Calculated properties

When GeWTe3 in Pnma is calculated with r²SCAN+rVV10, the volume per atom is 27.2 Å3/atom.

We ran r2SCAN on B1 Be3 Si2 Zr3 in Fdd2, no. 43 and found that its modulus of rigidity (G) is 128 GPa and its elastic modulus is 301 GPa.

When Al1 Fe2 Mn1 O12 Y4 in P21/c, no. 14 is calculated with r2SCAN, the ΔHf is -3.06 eV atom⁻¹.

We ran r²SCAN+U on I11 Mn2 Rb7 in C2/c, no. 15 and found that its volume per atom is 48.8 Å3/atom.

When Mn3 O2 Se1 in C2/c, no. 15 is calculated with r2SCAN, the maximum local magnetic moment is 4.15 μB, the volume magnetization μ0M is 0.00 T and the E(lowest non-FM order) − E(FM) is -207 meV per magnetic atom.

We ran r²SCAN+U on Ca8 O24 Re3 Ti5 in P-1, no. 2 and found that its maximum local magnetic moment is 1.28 μB, its volume magnetization μ0M is 0.00 T and its E(lowest non-FM order) − E(FM) is -65 meV per magnetic atom.

We ran r2SCAN on Fe1 Mn5 Si2 Ti4 in P2/m, no. 10 (remark: the magnetic order is undecided) and found that its maximum local magnetic moment is 2.50 μB, its volume magnetization μ0M is 0.65 T and its magnitude of the spin polarization at the Fermi level is 15 %.

When Br3 Rb1 Sr1 in Cmcm, no. 63 is calculated with diffusion Monte Carlo on cohesion (with LDA's fixed nodes), the diffusion Monte Carlo cohesive energy is 3.68 eV atom⁻¹.

We ran r2SCAN on Cu3 O6 V1 in P-1, no. 2 and found that its E(lowest non-FM order) − E(FM) is -33 meV per magnetic atom.

When O4 Sc3 in P21/c, no. 14 is calculated with r2SCAN, the volume per atom is 13.0 Å3/atom.

When ZrRuSe in F-43m is calculated with the RPA on formation and cohesion (on r²SCAN's orbitals), the RPA cohesive energy is 5.66 eV atom⁻¹.

When cubic K2SiH6 in Fm-3m, no. 225 is calculated with r2SCAN, the total magnetic moment per atom is 0.00 Bohr magnetons per atom.